First-principles data

SevenNet-0 (machine-learned potential) predicts that TiTaC<sub>2</sub> (space group No. 160) has a volume of 13.7 Å³ per atom.
DFT-PBE gives HfTiFe<sub>2</sub>H<sub>2</sub> (space group No. 38) ((001) plane strained biaxially by -1.6%) (remark: doubtful) a net magnetic moment of 0.08 μB per atom.
DFT-PBE predicts that LaB<sub>6</sub> (space group No. 221) has a lowest optical phonon at the zone centre (negative if imaginary) of 181.2 cm⁻¹.
CHGNet 0.3.0+D3(BJ) (machine-learned potential) predicts that ordered Mo<sub>0.75</sub>W<sub>0.25</sub>S<sub>2</sub> (space group No. 25) ((010) plane strained biaxially by +0.8%) has a volume of 17.7 Å³ per atom.
HSE06@PBE predicts that ordered ZnS<sub>0.25</sub>Se<sub>0.75</sub> (space group No. 8) (Cm-ordered, unlike-pair fraction 46%) has a computed band gap of 2.48 eV.
DFT-PBE gives ScGa<sub>3</sub>Al<sub>2</sub>N<sub>6</sub> (space group No. 8) a computed band gap of 2.59 eV.
DFT-HSE06 gives GeSiO3 (space group R-3) a computed smallest direct gap of 4.872 eV.
r²SCAN+rVV10 gives In<sub>3</sub>B<sub>4</sub>N<sub>7</sub> (space group No. 8) (P = 2 GPa) a volume of 11.5 Å³ per atom.
rigid-ion Morse (force field) gives Fe₄NiMgO₈ (space group R3m, no. 160) (biaxial ε∥ = -2.4%, (0001) plane) (remark: not the ground state) an energy relative to the unstrained cell of 12.80 meV/atom and a mean in-plane stress, positive in tension of -8.679 GPa.
PBE+D3(BJ) predicts that Sc2Bi2Te3 (space group R-3m) has a formation energy of -0.26 eV per atom.
DFT-PBEsol predicts that Pb<sub>2</sub>ZrTiO<sub>6</sub> (space group No. 38) (P = 5 GPa) has a volume of 13.0 Å³ per atom.
r²SCAN+D3(BJ)-ATM gives ordered Hf<sub>0.5</sub>Ti<sub>0.5</sub>O<sub>2</sub> (space group No. 26) a mean electron effective mass of 1.62 electron masses.
HSE06@PBE predicts that Zn₃SSeTe (space group P3m1, no. 156) (biaxial ε∥ = +1.5%, (0001) plane) has a computed smallest direct gap of 1.130 eV.
DFT-r2SCAN gives ordered Si<sub>0.5</sub>Ge<sub>0.5</sub> (space group No. 45) a volume of 19.6 Å³ per atom.
DFT-PBE gives cubic SrVO<sub>3</sub> (P = 12 GPa) (remark: doubtful) a net magnetic moment of 0.07 μB per atom.
DFT-PBEsol predicts that AlB2-type NbB<sub>2</sub> (space group No. 191) has a volume of 9.1 Å³ per atom.